Relaxed structures from a DFT study of an O vacancy near the interface of orthorhombic HfO2(100) on amorphous Al2O3

They can include metastable forms and reference structures, such as a clean host or a free molecule. Learned potentials proposed many of the starting structures, and made any amorphous part.

A periodic cell (Al54Hf50O180, charge +1, net moment 1 μB), relaxed in r2SCAN:
284
Lattice="11.2608 0 0 0.0512 11.2991 0 0 0 24.4026" pbc="T T T"
O 7.109 3.948 0.012
O 6.189 1.588 0.068
O 3.62 8.165 0.111
O 7.461 8.717 0.143
O 4.51 10.746 0.105
O 1.404 3.405 0.176
O 4.688 4.473 0.237
O 8.597 6.115 0.156
O 10.065 10.058 0.372
O 9 2.189 0.529
O 11.102 6.462 0.538
O 1.832 10.958 0.542
Hf 6.449 11.044 0.889
Hf 4.147 6.38 1.042
Hf 1.925 1.659 1.132
Hf 8.847 4.244 1.126
Hf 11.069 8.34 1.212
Hf 5.545 3.029 1.446
Hf 1.076 5.075 1.408
Hf 9.863 0.623 1.544
Hf 7.533 7.201 1.5
Hf 3.254 9.702 1.455
O 3.785 1.796 1.87
O 8.17 10.896 1.97
O 10.623 4.032 2.085
O 1.549 8.572 2.076
O 5.916 6.147 2.227
O 9.436 7.91 2.404
O 0.448 1.149 2.492
O 7.312 3.407 2.539
O 2.824 5.634 2.521
O 5.104 10.194 2.474
O 6.097 1.19 2.642
O 3.87 7.973 2.717
O 1.674 3.363 2.792
O 8.364 5.643 2.78
O 10.575 10.225 2.842
O 0.421 6.364 3.13
O 7.101 8.505 3.124
O 2.677 10.92 3.141
O 9.397 1.755 3.238
O 4.896 3.896 3.234
Hf 4.424 0.578 3.65
Hf 8.799 9.628 3.686
Hf 11.133 2.878 3.763
Hf 6.601 5.103 3.843
Hf 2.122 7.429 3.777
Hf 7.549 1.832 4.055
Hf 3.082 4.159 4.074
Hf 9.87 6.341 4.069
Hf 5.333 8.588 4.091
Hf 0.825 10.871 4.098
O 7.682 11.064 4.621
O 10.029 4.307 4.691
O 5.424 6.549 4.694
O 0.973 8.84 4.663
O 0.149 1.298 5.143
O 2.393 5.831 5.117
O 9.192 8.077 5.072
O 4.687 10.339 5.095
O 6.92 3.523 5.172
O 5.711 1.306 5.285
O 1.455 3.467 5.385
O 8.077 5.795 5.354
O 3.553 8.08 5.364
O 10.325 10.335 5.404
O 8.771 2.007 5.835
O 4.3 4.258 5.819
O 11.083 6.548 5.825
O 6.588 8.81 5.82
O 2.12 11.089 5.817
Hf 8.711 4.063 6.404
Hf 4.21 6.332 6.401
Hf 10.958 8.6 6.387
Hf 6.468 10.859 6.357
Hf 1.874 1.756 6.496
Hf 9.902 0.597 6.72
Hf 5.469 2.863 6.72
Hf 0.956 5.099 6.71
Hf 7.742 7.38 6.704
Hf 3.249 9.649 6.724
O 3.753 1.695 7.22
O 6.056 6.203 7.238
O 10.546 3.913 7.278
O 1.524 8.548 7.288
O 8.264 10.745 7.289
O 0.435 1.083 7.749
O 2.729 5.612 7.69
O 9.504 7.908 7.746
O 7.246 3.392 7.758
O 5.037 10.152 7.767
O 6.115 1.132 7.974
O 8.431 5.625 7.96
O 3.887 7.898 7.966
O 10.603 10.142 8.004
O 1.588 3.347 8.056
O 0.39 6.227 8.438
O 9.359 1.732 8.485
O 4.887 3.94 8.469
O 7.157 8.443 8.455
O 2.68 10.765 8.475
Hf 4.375 0.559 9.017
Hf 6.605 5.122 8.994
Hf 2.116 7.34 8.982
Hf 11.042 2.838 9.06
Hf 8.815 9.66 9.059
Hf 9.849 6.358 9.341
Hf 0.819 10.744 9.302
Hf 7.557 1.833 9.411
Hf 3.09 3.986 9.357
Hf 5.369 8.527 9.386
O 5.337 6.481 9.803
O 3.165 1.931 9.885
O 0.923 8.734 9.9
O 7.671 11.102 9.941
O 10.005 4.325 9.975
O 2.42 5.711 10.22
O 0.173 1.178 10.294
O 6.944 3.568 10.359
O 9.254 8.08 10.395
O 8.017 5.85 10.512
O 4.713 10.299 10.464
O 3.503 8.023 10.623
O 10.259 10.371 10.599
O 5.7 1.325 10.666
O 1.291 3.45 10.709
O 6.722 8.843 10.997
O 8.831 2.014 11.149
O 4.314 4.215 11.195
O 11.053 6.566 11.178
O 2.079 10.863 11.164
Hf 1.869 1.544 11.496
Hf 8.582 4.144 11.637
Hf 4.078 6.253 11.598
Hf 11.007 8.7 11.633
Hf 6.481 10.813 11.677
Hf 0.793 5.019 11.898
Hf 7.84 7.381 11.941
Hf 9.964 0.604 12.148
Hf 3.374 9.504 12.085
Hf 5.333 2.739 12.177
O 5.88 6.771 12.32
O 10.391 4.068 12.639
O 3.41 1.946 12.707
O 2.365 5.888 12.71
O 8.384 10.622 12.655
O 1.488 8.491 12.755
O 0.405 1.607 12.91
O 7.092 3.39 12.952
O 8.305 5.683 13.075
O 9.642 8.05 13.1
O 5.186 9.791 13.139
O 11.05 10.302 13.081
O 6.107 0.934 13.168
O 3.803 7.685 13.384
O 7.353 8.218 13.81
O 9.391 1.92 13.898
Al 10.93 2.935 13.932
O 1.365 3.847 13.867
Al 5.602 7.743 13.87
O 2.846 10.412 13.861
Al 2.104 7.13 14.017
Al 8.641 9.475 14.048
Al 2.89 2.869 14.137
O 4.415 3.767 14.084
Al 1.179 9.886 14.167
Al 7.896 2.713 14.348
O 0.32 6.327 14.417
Al 7.667 5.716 14.723
Al 10.155 7.329 14.712
Al 6.372 0.349 14.802
O 5.913 6.052 14.775
Al 4.19 9.93 14.973
Al 4.467 5.127 15.168
O 7.754 10.529 15.227
O 2.758 5.788 15.324
O 1.574 8.393 15.259
O 8.073 4.123 15.407
Al 0.977 4.928 15.376
O 10.002 9.025 15.369
O 6.944 1.831 15.482
O 2.344 2.104 15.523
O 5.231 8.496 15.451
O 10.777 3.832 15.568
O 0.761 10.955 15.601
O 8.901 6.578 15.71
O 4.99 0.001 15.768
Al 1.657 0.906 16.486
O 3.208 9.935 16.489
Al 9.351 3.972 16.647
Al 10.968 9.941 16.562
O 4.431 4.845 16.922
Al 2.206 8.62 16.916
Al 8.171 10.274 16.926
Al 6.084 8.115 16.959
Al 7.288 1.992 17.175
O 1.163 5.22 17.196
O 9.037 2.32 17.27
O 7.822 8.6 17.288
Al 2.921 5.646 17.443
O 6.624 6.433 17.395
O 9.769 10.866 17.427
Al 4.329 10.977 17.459
Al 8.529 6.869 17.633
O 7.251 0.299 17.728
O 0.47 1.398 17.727
O 3.1 7.37 17.731
O 2.798 0.673 17.839
O 0.726 9.162 17.787
Al 5.914 4.845 17.891
O 5.321 9.396 17.875
O 6.413 3.197 17.955
O 8.959 5.068 17.973
Al 10.072 1.2 18.2
O 10.292 7.152 18.225
Al 0.22 5.85 18.57
O 5.03 0.249 19.017
Al 1.645 1.118 19.148
O 3.104 5.353 19.27
Al 0.047 8.334 19.277
Al 6.884 0.107 19.447
O 1.218 7.001 19.463
Al 4.981 9.248 19.567
O 1.665 2.87 19.716
O 5.819 4.961 19.652
O 7.95 6.808 19.702
Al 3.057 7.246 19.721
O 10.154 2.125 19.76
O 10.81 4.752 19.772
O 4.971 7.502 19.841
O 3.202 9.207 19.808
Al 9.002 5.141 19.938
O 0.532 11.169 19.948
O 8.741 0.187 19.999
O 9.789 8.891 20.121
Al 3.045 3.893 20.213
O 4.43 2.836 20.271
O 8.081 3.704 20.301
Al 6.273 6.474 20.32
O 6.434 9.964 20.33
Al 4.431 1.091 20.429
O 6.772 1.624 20.357
Al 0.082 3.215 20.4
Al 6.239 3.381 20.396
O 2.744 0.589 20.514
Al 8.563 1.984 20.621
Al 10.221 10.574 20.641
Al 2.049 10.237 20.728
O 0.824 8.934 20.962
Al 8.867 7.689 21.117
O 9.275 5.99 21.56
O 3.031 7.17 21.786
O 5.005 0.314 21.949
O 2.532 4.29 21.922
O 7.728 8.704 22.049
O 0.226 2.762 22.11
O 6.388 6.265 22.06
Al 6.329 10.269 22.072
O 6.16 3.532 22.23
O 8.698 2.076 22.397
O 0.475 6.331 22.435
Al 0.294 8.089 22.392
O 2.771 10.095 22.412
O 10.27 10.563 22.395
O 5.281 8.893 22.543
Al 2.14 5.893 22.626
Al 3.58 8.544 22.782
Al 1.803 2.982 22.903
O 9.847 7.98 22.903
Al 3.659 0.158 23.099
Al 6.561 7.777 23.103
Al 7.204 2.499 23.303
Al 10.025 6.001 23.273
O 2.756 1.618 23.421
Al 10.154 2.473 23.409
Al 6.027 4.979 23.368
Al 8.841 9.572 23.382
O 7.432 10.867 23.362
O 10.021 4.229 23.774
O 0.84 8.913 23.821
Al 0.288 10.659 23.786
O 11.144 1.112 24.215
O 5.9 6.674 24.32
O 2.435 5.834 24.359

A periodic cell (Al54Hf50O180, charge +2), relaxed in r2SCAN:
284
Lattice="11.2608 0 0 0.0512 11.2991 0 0 0 24.4026" pbc="T T T"
O 6.196 1.583 0.035
O 3.633 8.161 0.098
O 4.522 10.754 0.115
O 1.425 3.397 0.195
O 4.707 4.472 0.245
O 8.604 6.124 0.154
O 7.436 8.752 0.163
O 10.077 10.062 0.369
O 9.033 2.196 0.549
O 11.112 6.459 0.54
O 1.839 10.957 0.543
Hf 6.502 11.017 0.826
Hf 4.164 6.378 1.027
Hf 1.95 1.647 1.141
Hf 8.861 4.246 1.117
Hf 11.068 8.341 1.201
Hf 5.565 3.011 1.436
Hf 1.077 5.081 1.397
Hf 3.247 9.686 1.429
Hf 9.881 0.623 1.544
Hf 7.544 7.208 1.499
O 3.798 1.783 1.942
O 8.191 10.887 1.965
O 10.64 4.036 2.097
O 1.541 8.595 2.079
O 5.918 6.177 2.244
O 9.441 7.922 2.4
O 5.15 10.155 2.449
O 0.467 1.159 2.504
O 7.306 3.416 2.536
O 2.82 5.676 2.516
O 6.152 1.172 2.585
O 3.859 7.992 2.721
O 1.714 3.365 2.824
O 8.377 5.64 2.779
O 10.586 10.235 2.85
O 0.425 6.389 3.13
O 7.121 8.493 3.142
O 2.697 10.945 3.124
O 9.407 1.764 3.245
O 4.883 3.896 3.225
Hf 4.521 0.446 3.557
Hf 8.804 9.633 3.685
Hf 11.146 2.878 3.767
Hf 6.612 5.093 3.835
Hf 2.112 7.469 3.781
Hf 7.555 1.832 4.048
Hf 3.085 4.277 4.05
Hf 9.879 6.344 4.073
Hf 5.351 8.522 4.099
Hf 0.824 10.89 4.104
O 7.658 11.07 4.613
O 10.088 4.316 4.721
O 5.401 6.511 4.701
O 1.004 8.886 4.69
O 2.365 5.86 5.12
O 9.203 8.078 5.072
O 4.709 10.289 5.064
O 0.148 1.311 5.173
O 5.637 1.316 5.228
O 6.921 3.515 5.168
O 8.082 5.785 5.349
O 1.593 3.399 5.384
O 3.558 8.065 5.378
O 10.326 10.344 5.405
O 8.751 2.001 5.833
O 4.295 4.247 5.791
O 11.091 6.56 5.829
O 6.595 8.794 5.824
O 2.204 11.173 5.762
Hf 6.446 10.851 6.346
Hf 8.704 4.057 6.415
Hf 4.205 6.324 6.429
Hf 10.943 8.605 6.402
Hf 1.821 1.741 6.601
Hf 9.862 0.588 6.735
Hf 5.464 2.869 6.722
Hf 0.935 5.083 6.714
Hf 7.745 7.37 6.712
Hf 3.232 9.65 6.71
O 3.739 1.73 7.197
O 6.056 6.198 7.237
O 10.546 3.883 7.275
O 1.515 8.574 7.294
O 8.24 10.731 7.281
O 2.713 5.592 7.683
O 5.008 10.151 7.744
O 0.383 1.06 7.79
O 7.237 3.392 7.761
O 9.498 7.9 7.754
O 6.098 1.129 7.951
O 8.433 5.614 7.96
O 3.871 7.892 7.968
O 10.577 10.133 8.012
O 1.553 3.338 8.093
O 0.381 6.215 8.422
O 2.648 10.805 8.439
O 9.328 1.732 8.487
O 4.876 3.948 8.457
O 7.144 8.434 8.453
Hf 4.362 0.556 9.013
Hf 6.601 5.12 9.002
Hf 2.103 7.332 8.986
Hf 11.008 2.83 9.098
Hf 8.793 9.653 9.074
Hf 0.798 10.732 9.32
Hf 7.534 1.831 9.423
Hf 3.084 3.978 9.37
Hf 9.844 6.358 9.353
Hf 5.359 8.517 9.389
O 5.326 6.476 9.799
O 3.148 1.922 9.879
O 0.91 8.723 9.899
O 7.653 11.102 9.936
O 9.99 4.327 9.98
O 2.409 5.707 10.217
O 0.152 1.171 10.315
O 6.926 3.569 10.367
O 9.243 8.076 10.399
O 4.699 10.295 10.443
O 8.009 5.849 10.512
O 3.491 8.017 10.619
O 10.245 10.363 10.604
O 5.683 1.323 10.663
O 1.28 3.443 10.73
O 6.715 8.842 10.989
O 8.821 2.015 11.144
O 4.301 4.207 11.19
O 11.046 6.56 11.175
O 2.068 10.856 11.152
Hf 1.857 1.538 11.507
Hf 8.567 4.145 11.65
Hf 4.067 6.249 11.6
Hf 10.996 8.694 11.643
Hf 6.465 10.81 11.682
Hf 0.782 5.013 11.915
Hf 7.83 7.381 11.946
Hf 3.361 9.497 12.085
Hf 9.952 0.603 12.159
Hf 5.324 2.739 12.188
O 5.87 6.77 12.316
O 10.377 4.061 12.645
O 3.402 1.942 12.708
O 2.36 5.884 12.711
O 8.37 10.619 12.654
O 1.479 8.487 12.753
O 0.397 1.601 12.921
O 7.084 3.389 12.96
O 8.292 5.683 13.078
O 9.633 8.046 13.104
O 5.172 9.793 13.12
O 11.042 10.3 13.081
O 6.101 0.935 13.171
O 3.795 7.684 13.379
O 7.341 8.221 13.808
O 9.379 1.917 13.901
Al 10.921 2.93 13.942
O 1.357 3.845 13.869
Al 5.592 7.737 13.869
O 2.836 10.412 13.857
Al 2.098 7.127 14.02
Al 2.882 2.867 14.139
O 4.41 3.765 14.076
Al 8.63 9.476 14.053
Al 1.17 9.888 14.173
Al 7.889 2.716 14.359
O 0.316 6.323 14.414
Al 7.662 5.72 14.732
Al 10.157 7.332 14.718
Al 6.367 0.358 14.81
O 5.907 6.052 14.771
Al 4.179 9.934 14.973
Al 4.463 5.124 15.166
O 7.749 10.536 15.228
O 2.755 5.785 15.322
O 1.569 8.391 15.258
O 8.067 4.127 15.416
Al 0.973 4.926 15.381
O 5.22 8.499 15.443
O 9.999 9.03 15.369
O 6.93 1.842 15.495
O 2.342 2.105 15.526
O 10.772 3.831 15.572
O 0.756 10.958 15.603
O 8.901 6.581 15.712
O 4.981 0.004 15.765
Al 1.661 0.903 16.491
O 3.195 9.943 16.488
Al 10.962 9.946 16.566
Al 9.35 3.975 16.654
O 4.432 4.839 16.919
Al 6.082 8.116 16.949
Al 2.201 8.621 16.916
Al 8.167 10.279 16.927
Al 7.283 1.998 17.188
O 1.162 5.222 17.198
O 9.033 2.324 17.278
O 7.82 8.603 17.284
Al 2.921 5.646 17.441
O 6.624 6.434 17.385
O 9.764 10.871 17.43
Al 4.326 10.976 17.457
Al 8.529 6.873 17.632
O 7.243 0.303 17.731
O 0.473 1.397 17.73
O 3.1 7.371 17.726
O 2.806 0.681 17.845
O 0.722 9.165 17.787
Al 5.913 4.85 17.889
O 5.316 9.396 17.859
O 6.411 3.196 17.993
O 8.954 5.072 17.977
Al 10.075 1.205 18.202
O 10.292 7.152 18.231
Al 0.225 5.852 18.574
O 5.028 0.214 19.035
Al 1.65 1.126 19.152
O 3.107 5.357 19.268
Al 0.051 8.335 19.276
Al 6.897 0.102 19.45
O 1.223 7.005 19.465
O 5.816 4.974 19.648
Al 4.984 9.269 19.554
O 1.669 2.875 19.718
O 7.948 6.814 19.699
Al 3.064 7.253 19.711
O 10.162 2.127 19.766
O 10.812 4.754 19.776
O 4.972 7.519 19.837
O 3.204 9.215 19.807
Al 9.004 5.142 19.933
O 0.541 11.172 19.95
O 8.749 0.189 20.002
O 9.795 8.894 20.125
Al 3.053 3.895 20.209
O 4.435 2.832 20.253
O 8.085 3.706 20.299
Al 6.269 6.485 20.315
O 6.462 9.946 20.318
Al 4.435 1.091 20.428
O 6.778 1.62 20.359
Al 0.089 3.219 20.406
Al 6.243 3.381 20.356
O 2.746 0.6 20.528
Al 8.57 1.987 20.621
Al 10.231 10.578 20.638
Al 2.054 10.244 20.728
O 0.829 8.939 20.965
Al 8.865 7.689 21.099
O 9.279 5.999 21.558
O 3.039 7.168 21.782
O 5.023 0.308 21.943
O 2.546 4.284 21.926
O 0.24 2.763 22.119
O 6.388 6.276 22.057
O 7.745 8.699 22.061
Al 6.348 10.262 22.051
O 6.151 3.546 22.206
O 8.703 2.084 22.402
O 0.484 6.33 22.437
Al 0.306 8.09 22.392
O 2.782 10.099 22.416
O 10.281 10.562 22.394
O 5.293 8.901 22.546
Al 2.15 5.89 22.618
Al 3.59 8.546 22.763
Al 1.819 2.979 22.912
O 9.864 7.981 22.927
Al 3.68 0.159 23.094
Al 6.566 7.78 23.103
Al 7.186 2.507 23.26
Al 10.032 6.007 23.264
O 7.463 10.873 23.331
O 2.784 1.621 23.445
Al 10.164 2.474 23.412
Al 6.04 4.981 23.353
Al 8.87 9.575 23.365
O 10.039 4.236 23.779
O 0.858 8.914 23.822
Al 0.3 10.661 23.779
O 11.159 1.11 24.217
O 5.919 6.672 24.323
O 7.125 3.941 24.397
O 2.447 5.828 24.355

A periodic cell (Al54Hf50O180), relaxed in r2SCAN:
284
Lattice="11.2608 0 0 0.0512 11.2991 0 0 0 24.4026" pbc="T T T"
O 7.094 3.957 0.032
O 6.175 1.592 0.097
O 3.611 8.165 0.114
O 7.472 8.695 0.13
O 4.495 10.748 0.098
O 1.392 3.412 0.167
O 4.671 4.471 0.234
O 8.592 6.11 0.162
O 10.053 10.059 0.371
O 8.958 2.183 0.5
O 11.095 6.469 0.531
O 1.824 10.965 0.542
Hf 6.405 11.058 0.947
Hf 1.906 1.671 1.134
Hf 8.833 4.245 1.137
Hf 4.13 6.378 1.052
Hf 11.067 8.342 1.22
Hf 1.074 5.074 1.416
Hf 9.844 0.626 1.546
Hf 5.527 3.037 1.459
Hf 7.522 7.198 1.504
Hf 3.26 9.707 1.469
O 3.763 1.812 1.852
O 8.153 10.904 1.976
O 10.607 4.026 2.075
O 1.551 8.562 2.073
O 5.909 6.133 2.219
O 9.432 7.906 2.404
O 0.434 1.147 2.486
O 7.308 3.398 2.541
O 2.811 5.627 2.51
O 5.103 10.171 2.457
O 6.042 1.199 2.687
O 3.868 7.962 2.718
O 1.643 3.374 2.77
O 8.349 5.644 2.782
O 10.569 10.226 2.835
O 0.407 6.355 3.126
O 7.101 8.502 3.126
O 9.382 1.754 3.227
O 4.895 3.903 3.243
O 2.676 10.901 3.151
Hf 4.329 0.68 3.734
Hf 8.8 9.623 3.691
Hf 11.128 2.876 3.764
Hf 6.585 5.108 3.85
Hf 2.125 7.397 3.774
Hf 7.536 1.825 4.059
Hf 3.081 4.051 4.111
Hf 9.86 6.333 4.069
Hf 5.321 8.628 4.078
Hf 0.828 10.868 4.095
O 0.956 8.816 4.647
O 7.69 11.054 4.624
O 9.989 4.299 4.67
O 5.436 6.572 4.692
O 0.131 1.286 5.13
O 2.398 5.811 5.122
O 9.182 8.071 5.072
O 4.669 10.365 5.107
O 6.909 3.521 5.168
O 5.749 1.291 5.325
O 1.364 3.501 5.384
O 8.066 5.795 5.36
O 3.546 8.089 5.353
O 10.32 10.325 5.399
O 8.775 2.006 5.834
O 4.306 4.283 5.844
O 11.07 6.539 5.822
O 6.579 8.816 5.819
O 2.078 11.045 5.843
Hf 1.936 1.765 6.401
Hf 8.707 4.057 6.397
Hf 4.207 6.343 6.383
Hf 10.965 8.593 6.374
Hf 6.48 10.856 6.365
Hf 9.932 0.602 6.708
Hf 5.452 2.853 6.71
Hf 0.968 5.108 6.708
Hf 7.733 7.381 6.699
Hf 3.254 9.648 6.727
O 6.049 6.212 7.243
O 3.759 1.672 7.255
O 10.537 3.935 7.282
O 1.527 8.527 7.281
O 8.277 10.749 7.293
O 0.458 1.094 7.728
O 7.237 3.389 7.749
O 2.738 5.626 7.699
O 9.502 7.909 7.741
O 5.048 10.15 7.78
O 6.122 1.128 7.991
O 1.605 3.36 8.031
O 8.422 5.627 7.962
O 3.892 7.904 7.967
O 10.617 10.14 7.994
O 0.391 6.235 8.446
O 9.368 1.736 8.48
O 4.887 3.932 8.479
O 7.16 8.448 8.458
O 2.693 10.739 8.494
Hf 4.379 0.559 9.02
Hf 11.065 2.838 9.025
Hf 6.598 5.118 8.985
Hf 2.118 7.345 8.98
Hf 8.825 9.662 9.045
Hf 3.086 3.99 9.346
Hf 9.847 6.353 9.331
Hf 0.825 10.759 9.282
Hf 7.565 1.832 9.397
Hf 5.37 8.529 9.382
O 5.338 6.482 9.807
O 3.173 1.936 9.895
O 0.927 8.743 9.897
O 7.678 11.099 9.943
O 10.014 4.319 9.974
O 2.421 5.713 10.224
O 0.177 1.183 10.289
O 6.952 3.563 10.352
O 9.257 8.079 10.39
O 8.017 5.846 10.513
O 4.718 10.296 10.479
O 3.504 8.025 10.628
O 10.262 10.375 10.59
O 5.705 1.323 10.669
O 1.296 3.452 10.696
O 6.722 8.839 11.004
O 8.828 2.01 11.153
O 4.319 4.218 11.204
O 11.056 6.57 11.178
O 2.084 10.867 11.171
Hf 1.873 1.547 11.488
Hf 8.589 4.139 11.626
Hf 4.08 6.253 11.598
Hf 11.011 8.702 11.619
Hf 6.49 10.812 11.671
Hf 0.796 5.019 11.883
Hf 7.843 7.377 11.935
Hf 9.972 0.604 12.133
Hf 3.379 9.507 12.082
Hf 5.335 2.735 12.168
O 5.882 6.767 12.326
O 10.398 4.069 12.636
O 3.411 1.946 12.711
O 2.361 5.889 12.71
O 8.39 10.623 12.653
O 1.488 8.491 12.755
O 0.408 1.609 12.905
O 7.091 3.39 12.948
O 8.311 5.678 13.074
O 9.643 8.049 13.093
O 11.051 10.3 13.077
O 6.107 0.93 13.164
O 5.19 9.786 13.155
O 3.804 7.684 13.39
O 7.357 8.214 13.809
O 9.397 1.92 13.895
Al 10.933 2.934 13.927
O 1.367 3.847 13.868
Al 5.606 7.745 13.87
O 2.848 10.411 13.864
Al 2.103 7.131 14.014
Al 8.644 9.472 14.039
Al 2.888 2.866 14.14
O 4.413 3.762 14.097
Al 1.18 9.883 14.16
Al 7.899 2.708 14.337
O 0.317 6.328 14.424
Al 7.668 5.705 14.719
Al 10.147 7.322 14.703
Al 6.371 0.339 14.794
O 5.916 6.047 14.78
Al 4.193 9.925 14.97
Al 4.466 5.127 15.172
O 7.752 10.519 15.221
O 2.756 5.789 15.327
O 1.575 8.393 15.259
O 8.08 4.113 15.405
Al 0.975 4.927 15.374
O 10 9.017 15.364
O 6.952 1.819 15.471
O 2.33 2.104 15.525
O 5.232 8.489 15.458
O 10.78 3.826 15.57
O 0.758 10.95 15.597
O 8.895 6.574 15.709
O 5.042 11.298 15.768
Al 1.639 0.907 16.486
O 3.212 9.93 16.49
Al 10.965 9.933 16.555
Al 9.354 3.955 16.651
O 4.426 4.848 16.927
Al 2.205 8.62 16.915
Al 8.166 10.265 16.919
Al 6.078 8.11 16.968
Al 7.288 1.984 17.163
O 1.16 5.221 17.196
O 9.035 2.306 17.281
O 7.817 8.593 17.288
Al 2.916 5.65 17.442
O 6.619 6.428 17.405
O 9.763 10.85 17.419
Al 4.325 10.979 17.458
Al 8.527 6.862 17.628
O 7.242 0.291 17.716
O 0.449 1.384 17.732
O 3.099 7.371 17.733
O 2.785 0.67 17.833
O 0.724 9.163 17.785
O 6.411 3.197 17.922
Al 5.909 4.838 17.895
O 5.321 9.397 17.885
O 8.969 5.064 17.971
Al 10.051 1.172 18.232
O 10.287 7.158 18.22
Al 0.212 5.855 18.564
O 5.026 0.269 19.008
Al 1.633 1.117 19.144
O 3.102 5.355 19.27
Al 0.04 8.336 19.275
Al 6.875 0.116 19.436
O 1.214 7.005 19.457
Al 4.983 9.241 19.578
O 1.666 2.872 19.708
O 5.817 4.947 19.658
O 7.951 6.802 19.704
Al 3.053 7.247 19.727
O 10.158 2.145 19.766
O 10.812 4.764 19.776
O 4.973 7.496 19.841
O 3.202 9.206 19.809
O 8.763 0.205 19.948
Al 9.002 5.146 19.945
O 0.522 11.168 19.945
O 9.78 8.892 20.118
Al 3.045 3.895 20.213
O 4.429 2.837 20.288
O 8.076 3.713 20.302
Al 6.274 6.464 20.322
O 6.427 9.984 20.336
Al 4.419 1.09 20.43
O 6.78 1.627 20.351
Al 0.087 3.228 20.401
Al 6.239 3.38 20.435
O 2.734 0.587 20.503
Al 8.566 1.997 20.617
Al 10.216 10.572 20.643
Al 2.044 10.235 20.728
O 0.815 8.935 20.958
Al 8.866 7.69 21.129
O 9.27 5.988 21.566
O 3.024 7.175 21.781
O 4.989 0.317 21.948
O 2.525 4.298 21.914
O 7.713 8.703 22.041
O 0.225 2.77 22.107
O 6.381 6.254 22.061
Al 6.315 10.277 22.087
O 6.176 3.514 22.256
O 8.701 2.07 22.388
O 0.467 6.337 22.428
Al 0.283 8.095 22.393
O 2.763 10.095 22.407
O 10.257 10.569 22.394
O 5.271 8.889 22.537
Al 2.132 5.899 22.625
Al 3.571 8.547 22.79
Al 1.8 2.993 22.903
O 9.835 7.985 22.89
Al 3.643 0.162 23.103
Al 6.553 7.772 23.103
Al 10.02 6.001 23.285
O 2.742 1.623 23.407
Al 7.235 2.486 23.355
Al 10.15 2.476 23.404
Al 6.017 4.972 23.381
Al 8.818 9.574 23.395
O 7.413 10.865 23.377
O 10.008 4.227 23.772
O 0.828 8.919 23.818
Al 0.276 10.665 23.794
O 11.128 1.119 24.216
O 5.888 6.673 24.318
O 2.425 5.836 24.351
